Calculated properties

Within r2SCAN+rVV10, C13H8Cl2O (space group C2/c) is found to have a Pugh's ratio B/G of 2.00, a longitudinal elastic wave velocity (v$_{l}$) of 3.67 km s⁻¹, a shear sound velocity of 2.01 km s⁻¹, a mean sound velocity v$_{m}$ of 2.24 km s⁻¹, a Debye temperature T$_{D}$ of 302 K and a κ$_{min}$ of 0.87 W m⁻¹ K⁻¹.
SrCa$_{4}$InAl$_{5}$ (space group #187) was studied in DFT (r2SCAN), where its σ$_{abs}$/V for a small spherical nanoparticle in water at λ = 400–700 nm equals 19 μm²/μm³ and its σ$_{abs}$/V for a small spherical nanoparticle in water at λ = 700–1350 nm equals 6.4 μm²/μm³.
Within DFT (r2SCAN), PuNiAs (space group #194) is found to have an ε$_{2}$^inter(0.5 eV) of 20, an ε$_{2}$^inter(0.75 eV) of 15, an ε$_{2}$^inter(1 eV) of 26, an ε$_{2}$^inter(1.25 eV) of 16, an ε$_{2}$^inter(1.5 eV) of 23 and an ε$_{2}$^inter(2 eV) of 17.
C$_{30}$H$_{30}$O$_{6}$S$_{2}$ (space group #5) was studied in r2SCAN+rVV10, where its calculated band gap equals 3.56 eV.
Sr$_{3}$MnN$_{4}$ (space group #1) was studied in DFT (r2SCAN), where its d$_{NN}$(Mn–N) equals 1.66 Å and its d$_{NN}$(Sr–N) equals 2.44 Å.
Lu$_{5}$Ni$_{19}$B$_{6}$ (space group #191) was studied in DFT (r2SCAN), where its ε$_{2}$^inter(3 eV) equals 10 and its ε$_{2}$^inter(5 eV) equals 8.1.
ThMg2 (space group Fd-3m) was studied in DFT (r2SCAN), where its Th 6d electron count per atom (filled states) equals 3.8, its DOS-weighted average of E − E$_{F}$ over occupied Th 6d states equals -1.30 eV, its Th 5f electron count per atom (filled states) equals 0.3 and its DOS-weighted average of E − E$_{F}$ over occupied Th 5f states equals -0.72 eV.
NiAuSn2 (space group P-3m1) was studied in DFT (r2SCAN), where its ε$_{2}$^inter(3 eV) equals 18 and its ε$_{2}$^inter(5 eV) equals 5.1.
Within hybrid DFT (HSE06), BiPdTeO$_{6}$ (space group #163) is found to have a largest unsigned sphere-projected magnetic moment among palladium sites of 0.58 μB.
Within DFT (r2SCAN), Rb$_{2}$PaU$_{3}$O$_{12}$ (space group #166) is found to have a magnitude of the U spin magnetic moment with spin-orbit coupling of 0.24 μB and a net μ$_{spin}$ (SOC) of 0.84 μB per formula unit.
Within DFT (r2SCAN), Y$_{3}$ScC$_{2}$Te$_{2}$ (space group #156) is found to have an Y 4d electron count per atom (filled states) of 1.9, a Sc 3d electron count per atom (filled states) of 1.6, a C 2p electron count per atom (filled states) of 3.5, a DOS-weighted average of E − E$_{F}$ over occupied C 2p states of -1.70 eV, a Te 5s electron count per atom (filled states) of 1.7 and a DOS-weighted average of E − E$_{F}$ over occupied Te 5s states of -11.54 eV.
Within r2SCAN+U, Na$_{2}$ZnMn$_{2}$O$_{6}$ (space group #12) is found to have a T$_{C}$ of 26 K, a molecular-field ordering temperature of 66 K, a Weiss temperature θ$_{W}$ of 66 K, a magnon energy bandwidth of 22 meV, a spin-wave stiffness coefficient of 7.1 meV Å² and a magnetic exchange stiffness (A$_{ex}$) of 0.14 pJ/m.